| Formula | System | Functional | Remark | ΔE_a vs Ru self-diffusion, vacancy hop (barrier difference − binding) [eV] |
|---|---|---|---|---|
| W substituted at the Ru position in non-crystalline Ru50Ti50 | site average | PBEsol on r²SCAN geometries | the same calculation in r2SCAN missed its lab check; a learned potential made the glass; sites were chosen for an easy hop of the host's atom | 0.06 |
| Nb on Ru's site in amorphous Ru50Zr50 | mean over sites | r2SCAN meta-GGA | this method missed its lab check; a learned potential made the glass; some hops differ from the host atom's; sites were chosen for an easy hop of the host's atom | 0.59 |